DFT results

tetragonal Rb₂MoCl₄Br₂ (space group No. 139) was studied in HISS, where its computed band gap equals 2.23 eV.
Within r2SCAN+D4, rhombohedral CsNa₂BiBr₆ (space group No. 146) (+2.4% biaxial strain in the (0001) plane) is found to have a static permittivity of 8.5.
Within PBEsol, Mg2In2I3BrCl2 (space group Fmmm) is found to have a volume of 30.6 Å³/atom.
Within PBEsol+D3, BaSr2As2 (space group P-3m1) is found to have a mean electron mass of 0.54 m_e.
Within HSE06, tetragonal Sr₂GaO₄ (space group No. 139) (remark: without LO-TO splitting) is found to have a top optical phonon of 586 cm-1.
Within PBEsol+SOC, rhombohedral VS₂ (space group No. 160) (-2.4% uniaxial strain along [1-100]) is found to have a density of states within about 0.2 eV of the Fermi level of 0.624 states/eV per atom, a largest spin moment on one atom of 0.641 μB and a largest orbital moment on one atom, in size of 0.001 μB.
stibnite Sb₂S₃ (space group No. 62) (+4.5% biaxial strain in the (001) plane) was studied in r2SCAN50 (remark: doubtful: the step to a band edge, which was taken from another method's bands, may not hold here), where its computed band gap equals 3.59 eV. Experimentally, unstrained Sb2S3 (Pnma) has a band gap of 1.62 eV.
TiSn3S7Se (space group R3m) was studied in HSE06, where its computed band gap equals 1.22 eV.